First-principles data

r²SCAN+rVV10 gives Sn substituting for Ge in GeF2 (space group P212121) (25% Sn) a lattice constant a of 4.785 Å and a unit cell dimension b of 4.971 Å.